Task: estimate the r²SCAN result for double perovskite MoNiLa₂O₆.
Answer: net magnetic moment μ 0.0 μ_B/atom

Task: estimate the r²SCAN result for NbTiScB₆ (P6̄m2).
Answer: net magnetic moment μ 0.0 μ_B/atom

Task: estimate the r²SCAN result for GaIrMn₆ (P6̄m2).
Answer: net magnetic moment μ 0.9 μ_B/atom

Task: estimate the vdW-DF-cx result for MgCl₂ (Pbcn).
Answer: net magnetic moment μ 0.0 μ_B/atom

Task: estimate the PBE result for CrMnKF₆ (P4/nmm).
Answer: net magnetic moment μ 0.9 μ_B/atom

Q: What does r2SCAN+D4 give for Li₂TeI₄ (Cmcm)?
A: The net magnetic moment μ is 0.0 μ_B/atom.

Q: What does r²SCAN give for BiLaS₃ (Pnma)?
A: The net magnetic moment μ is 0.0 μ_B/atom.

Task: estimate the r2SCAN+U result for CrLi₂O₃ (P2/c).
Answer: net magnetic moment μ 0.0 μ_B/atom

Task: estimate the r²SCAN result for Cr₂TlTe₄ (Fd3̄m).
Answer: net magnetic moment μ 0.9 μ_B/atom

Q: What does r²SCAN give for Ga₂Mn₂S₅ (P3̄m1)?
A: The net magnetic moment μ is 0.0 μ_B/atom.

Task: estimate the r2SCAN+U result for Cr₃Ag₂O₁₀ (P1).
Answer: net magnetic moment μ 0.0 μ_B/atom

Task: estimate the PBE result for AlV₂B₆ (Cmmm).
Answer: net magnetic moment μ 0.0 μ_B/atom

Task: estimate the r2SCAN+rVV10 result for ScNaS₂ (R3̄m).
Answer: net magnetic moment μ 0.0 μ_B/atom

Task: estimate the r2SCANh result for NaZnAlN2 (P3m1).
Answer: net magnetic moment μ 0.0 μ_B/atom

Task: estimate the r²SCAN result for LaSiP₃ (P2₁/c).
Answer: net magnetic moment μ 0.0 μ_B/atom

Task: estimate the r²SCAN result for Sr₃CsGeCl₃ (Pm3̄m).
Answer: net magnetic moment μ 0.0 μ_B/atom